Q: What does r²SCAN give for Ba1 Hg1 (Pm-3m, No. 221)?
A: The ΔH_f is -0.59 eV/atom.

Task: estimate the r²SCAN result for Dy1 Li3 Pd8 Sn4 (P4/mmm, No. 123).
Answer: cell volume per atom 16.5 Å3/atom

Q: What does r²SCAN give for Hf2TaMn3 (P63/mmc)?
A: The modulus of rigidity (G) is 72 GPa and the elastic modulus (E) is 177 GPa.

Q: What does r²SCAN give for Ga2 O1 Zr6 (Fm-3m, No. 225)?
A: The modulus of rigidity (G) is 42 GPa and the elastic modulus (E) is 112 GPa.